* polar orthorhombic (Pca21) ZrO₂ with La on 6.25% of the cation sites and compensating vacancies on 1.56% of the O sites, ε_xx = ε_yy = +1% referred to the polar phase's (111) plane, this phase's own lowest-energy orientation, one SQS realization, Zr₃₀La₂O₆₃: LDA (remark: not checked against measurements) relative energy with respect to the ferroelectric Pca2_1 film 0.0 meV per formula unit
* tetragonal (P42/nmc) ZrO2 with In on 6.25% of the cation sites and compensating vacancies on 1.56% of the O sites, clamped to the polar phase's (001) plane at 0% biaxial strain, in its own lowest orientation, one quasi-random Zr30In2O63 cell: GGA-PBEsol (remark: the same calculation in r2SCAN+rVV10 missed its lab check) relative energy with respect to the ferroelectric Pca2_1 film 19.7 meV per formula unit
* (Y, Ta)-codoped t-Hf₀.₅Zr₀.₅O₂ (P42/nmc) with dopants on 6.25% and 6.25% of cation sites, respectively, ε_xx = ε_yy = -2% referred to the polar phase's (001) plane, this phase's own lowest-energy orientation, one SQS realization, Hf₁₄Zr₁₄Y₂Ta₂O₆₄: r²SCAN+rVV10 (remark: this method missed its lab check) relative energy with respect to the ferroelectric Pca2_1 film 26.4 meV per formula unit
* oxygen-deficient ferroelectric o-phase Hf₀.₅Zr₀.₅O₂ (Pca2_1), uncompensated, O-site vacancy fraction 1.56%, ε_xx = ε_yy = 0% referred to the polar phase's (001) plane, this phase's own lowest-energy orientation, one SQS realization, Hf₁₆Zr₁₆O₆₃: LDA (remark: not checked against measurements) relative energy with respect to the ferroelectric Pca2_1 film 0.0 meV per formula unit
* orthorhombic antipolar HfO₂ (space group No. 61, Pbca) containing titanium on 12.5% of its cation sites, ε_xx = ε_yy = 0% referred to the polar phase's (001) plane, this phase's own lowest-energy orientation, one SQS realization, Hf₂₈Ti₄O₆₄: LDA (remark: not checked against measurements) relative energy with respect to the ferroelectric Pca2_1 film -14.0 meV per formula unit
* polar orthorhombic (Pca21) Hf₀.₅Zr₀.₅O₂ with La on 12.5% of the cation sites and compensating vacancies on 3.12% of the O sites, ε_xx = ε_yy = 0% referred to the polar phase's (001) plane, this phase's own lowest-energy orientation, one SQS realization, Hf₁₄Zr₁₄La₄O₆₂: LDA (remark: not checked against measurements) relative energy with respect to the ferroelectric Pca2_1 film 0.0 meV per formula unit
* polar orthorhombic (Pca21) Hf₀.₅Zr₀.₅O₂ with Sc on 12.5% of the cation sites and compensating vacancies on 3.12% of the O sites, ε_xx = ε_yy = -2% referred to the polar phase's (111) plane, this phase's own lowest-energy orientation, one SQS realization, Hf₁₄Zr₁₄Sc₄O₆₂: LDA (remark: not checked against measurements; the polar phase is strongly distorted; the best-oriented polar phase is strongly distorted) relative energy with respect to the ferroelectric Pca2_1 film -0.2 meV per formula unit
* monoclinic (P21/c) HfO2 with Mg on 3.12% of the cation sites and compensating vacancies on 1.56% of the O sites, clamped to the polar phase's (001) plane at +2% biaxial strain, in its own lowest orientation, one quasi-random Hf31MgO63 cell: r²SCAN (remark: not checked against measurements) relative energy with respect to the ferroelectric Pca2_1 film -93.8 meV per formula unit
* tetragonal (P42/nmc) ZrO₂:Ga with Ga at a cation-site fraction of 12.5% and compensating V_O at an O-site fraction of 3.12%, ε_xx = ε_yy = 0% referred to the polar phase's (001) plane, this phase's own lowest-energy orientation, one SQS realization, Zr₂₈Ga₄O₆₂: r²SCAN (remark: the same calculation in r2SCAN+rVV10 missed its lab check; the polar phase is strongly distorted; the tetragonal cell is distorted, and is tetragonal only on average) relative energy with respect to the ferroelectric Pca2_1 film -17.0 meV per formula unit
* polar orthorhombic (Pca21) HfO₂ with Gd on 12.5% of the cation sites and compensating vacancies on 3.12% of the O sites, ε_xx = ε_yy = +2% referred to the polar phase's (111) plane, this phase's own lowest-energy orientation, one SQS realization, Hf₂₈Gd₄O₆₂: LDA (remark: not checked against measurements) relative energy with respect to the ferroelectric Pca2_1 film 0.0 meV per formula unit
* tetragonal (P42/nmc) ZrO₂ doped with 6.25 at.% Sn (cation basis), ε_xx = ε_yy = -2% referred to the polar phase's (111) plane, this phase's own lowest-energy orientation, one SQS realization, Zr₃₀Sn₂O₆₄: HSE06 on r²SCAN+rVV10 geometries (remark: the same calculation in r2SCAN+rVV10 missed its lab check) relative energy with respect to the ferroelectric Pca2_1 film 3.1 meV per formula unit
* orthorhombic antipolar Hf₀.₅Zr₀.₅O₂ (space group No. 61, Pbca) containing titanium on 12.5% of its cation sites, ε_xx = ε_yy = -2% referred to the polar phase's (001) plane, this phase's own lowest-energy orientation, one SQS realization, Hf₁₄Zr₁₄Ti₄O₆₄: GGA-PBEsol (remark: not checked against measurements) relative energy with respect to the ferroelectric Pca2_1 film -31.1 meV per formula unit
* polar orthorhombic (Pca21) Hf₀.₅Zr₀.₅O₂ with Sr on 3.12% of the cation sites and compensating vacancies on 1.56% of the O sites, ε_xx = ε_yy = -2% referred to the polar phase's (111) plane, this phase's own lowest-energy orientation, one SQS realization, Zr₁₆Hf₁₅SrO₆₃: r²SCAN+rVV10 (remark: not checked against measurements) relative energy with respect to the ferroelectric Pca2_1 film 0.0 meV per formula unit
* polar orthorhombic (Pca21) HfO2 with Gd on 6.25% of the cation sites and compensating vacancies on 1.56% of the O sites, clamped to the polar phase's (111) plane at -3% biaxial strain, in its own lowest orientation, one quasi-random Hf30Gd2O63 cell: HSE06 on r²SCAN+rVV10 geometries (remark: not checked against measurements) relative energy with respect to the ferroelectric Pca2_1 film -7.1 meV per formula unit
* polar orthorhombic (Pca21) ZrO2 with Be on 3.12% of the cation sites and compensating vacancies on 1.56% of the O sites, clamped to the polar phase's (111) plane at +2% biaxial strain, in its own lowest orientation, one quasi-random Zr31BeO63 cell: r²SCAN+rVV10 (remark: not checked against measurements) relative energy with respect to the ferroelectric Pca2_1 film -0.2 meV per formula unit
* polar orthorhombic (Pca21) ZrO₂ with Ga on 6.25% of the cation sites and compensating vacancies on 1.56% of the O sites, ε_xx = ε_yy = -1% referred to the polar phase's (001) plane, this phase's own lowest-energy orientation, one SQS realization, Zr₃₀Ga₂O₆₃: HSE06 on r²SCAN+rVV10 geometries (remark: not checked against measurements) relative energy with respect to the ferroelectric Pca2_1 film 0.0 meV per formula unit